Task: estimate the r²SCAN+U result for warwickite-type MgFeO4B.
Answer: formation energy per atom -2.5 eV per atom

Task: estimate the r2SCAN result for CePtBi (space group F-43m).
Answer: formation energy per atom -1.1 eV per atom

Task: estimate the r2SCAN result for Na2MgSn (space group P63/mmc).
Answer: formation energy per atom -0.3 eV per atom

Q: What does r²SCAN+U give for CuNbO3 (space group C2/m)?
A: The formation energy per atom is -2.2 eV per atom.